Computed values

Within SCAN+rVV10, the (11-20) surface of CrWCN in P3m1 (8.4 Å film) (remark: doubtful: it includes the strain energy of another functional's geometry) is found to have a γ$_{surf}$ of 3.39 J/m^2.
A sheet of PtVSe3Te in Pm (1L) was studied in TM (remark: doubtful), where its work function φ equals 5.12 eV.
Cd substituting for Al in LaAl2Ge2 in P-3m1 (1 in 12) was studied in SCAN, where its mean density of states in a window of roughly ±0.4 eV centred on E$_F$ equals 0.333 states/eV per atom.
The (010) surface of RhNiCu$_2$ in No. 12 (film thickness 6.4 Å) was studied in DFT-HSE06, where its net spin moment equals 0.42 μB per atom.